First-principles data

Compound	Symmetry	System	Functional	Remark	Result
monoclinic AgBi2O3F (010)	P21/m	7.1 Å thick	r2SCAN	-	calculated direct band gap 2.559 eV
tetragonal Rh2ZnIn5 (001)	P42/m	10.7 Å thick	vdW-DF3-opt2	doubtful: it includes the strain energy of another functional's geometry	surface energy 1.24 J/m2
Sc6AlN7	C2/m	neutral N vacancy (site 4 of 4), 42-atom cell	HSE06	-	calculated largest gap near EF 0.869 eV; calculated E_gap (HOMO-LUMO) 0.000 eV
rhombohedral NaBiF6	R-3	neutral native F interstitial, supercell size: 32 atoms	r2SCAN	-	maximum host-atom displacement 0.962 Å